Simulation summary

1. substitutional F on the O site in the TiN(111)/m-HfO2(001)/TiN(111) metal–insulator–metal stack, 2.2 Å from the outermost atomic plane of the electrode at interface 1, coordinated by 2 Hf and 1 Ti, 6.3×10¹³ cm⁻²: LAK (remark: one site in one model; not checked against measurements) formation energy at the electrode's Fermi level (against F2 molecules and O2 molecules) 0.61 eV